* ordered Cd0.5Hg0.5S0.25Se0.75 in R3m, bromine-for-selenium substitution (Br_Se) (next to 3 Cd and 1 Hg), substitution level 1/12: optB88-vdW (remark: doubtful: it includes the strain energy of another functional's geometry) ΔE_sub -0.1 eV
* SrZn2 in P6/mmm, In substituting for Zn, 1 in 24: r2SCAN ΔE_sub -0.4 eV
* beta-MoB2 in R-3m, Sc substituting for Mo, 1 in 8: PET-OMat-S (machine-learned potential) ΔE_sub -0.4 eV
* Cd5Zn2S7 in P1, mercury-for-cadmium substitution (Hg_Cd) (site 5 of 5), substitution level 1/10: PET-OMat-S (machine-learned potential) ΔE_sub 1.1 eV
* Li2NbO3 in C2/m, antimony-for-niobium substitution (Sb_Nb), substitution level 1/6: r2SCAN ΔE_sub 5.0 eV
* SrCuAs in I41md, lutetium-for-strontium substitution (Lu_Sr), substitution level 1/10: r2SCAN+SOC (remark: doubtful: it includes the strain energy of another functional's geometry) ΔE_sub 0.5 eV
* Pb6Se5Te in P-3m1, sodium-for-lead substitution (Na_Pb) (site 1 of 3), substitution level 1/18: PBEsol ΔE_sub -0.6 eV
* Zn5STe4 in Cm, Cl substituting for Te (site 2 of 2), 1 in 12: r2SCAN (remark: doubtful) ΔE_sub 0.8 eV
* V2GaC in P63/mmc, gold-for-gallium substitution (Au_Ga), substitution level 1/8: HSE06 (remark: doubtful: it includes the strain energy of another functional's geometry) ΔE_sub 0.6 eV
* B2 IrAl in Pm-3m, lithium-for-iridium substitution (Li_Ir), substitution level 1/16: BLYP (remark: doubtful: it includes the strain energy of another functional's geometry) ΔE_sub 0.5 eV
* InGeTe in R-3m, tin-for-indium substitution (Sn_In), substitution level 1/8: rVV10 ΔE_sub 0.6 eV
* Pt2Ge in P31m, cadmium-for-platinum substitution (Cd_Pt) (10-fold site), substitution level 1/18: PBEsol ΔE_sub 1.0 eV
* Rb3PdF5 in P4/mbm, Br substituting for F (next to 4 Rb), 1 in 20: HSE06 (remark: doubtful: it includes the strain energy of another functional's geometry) ΔE_sub 1.9 eV
* thortveitite-type Sc2Ge2O7, palladium-for-germanium substitution (Pd_Ge), substitution level 1/6: r2SCAN+D3(BJ)-ATM ΔE_sub 6.2 eV
* cubic ZrV2O7 in Pa-3, titanium-for-zirconium substitution (Ti_Zr), substitution level 1/4: r2SCAN ΔE_sub 1.5 eV
* HfNb2C3 in P-3m1, Mo substituting for Nb, 1 in 8: r2SCAN ΔE_sub 1.5 eV
* ScCu4Ga3O8 in P2/m, Al substituting for Ga (site 3 of 3), 1 in 6: HSE06 (remark: doubtful: it includes the strain energy of another functional's geometry) ΔE_sub -2.8 eV
* Mo3ReS4Se4 in P3m1, tellurium-for-selenium substitution (Te_Se) (site 3 of 4), substitution level 1/12: r2SCAN (remark: doubtful: it includes the strain energy of another functional's geometry) ΔE_sub 0.8 eV
* Ba2Au4Ga3Sn in C222, nickel-for-gold substitution (Ni_Au) (site 2 of 3), substitution level 1/12: PBEsol ΔE_sub 0.7 eV
* K2TaNbO6 in I4mm, V substituting for Nb, 1 in 4: r2SCAN ΔE_sub 2.1 eV
* chalcopyrite AgInSe2 in I-42d, gallium-for-indium substitution (Ga_In), substitution level 1/10: BEEF-vdW ΔE_sub -0.1 eV
* TiIr6Rh in Fm-3m, iron-for-rhodium substitution (Fe_Rh), substitution level 1/4: r2SCAN+rVV10 (remark: doubtful) ΔE_sub -0.1 eV
* gahnite (ZnAl2O4), beryllium-for-aluminum substitution (Be_Al), substitution level 1/8: SevenNet-0 (machine-learned potential) ΔE_sub 3.9 eV
* Ti2W in P-3m1, Ta substituting for Ti, 1 in 36: PBEsol ΔE_sub -0.1 eV